Crystal & Theory & Minimum adsorbate–surface C–Ru distance [Å] & d$_{max}$(C-C) within the adsorbate [Å] & Maximum C–H bond distance in the adsorbate [Å] \\
\hline
CH$_2$C(C)CH$_2$ on the (0001) surface of ruthenium & rev-vdW-DF2 & 1.99 & 1.48 & 1.10 \\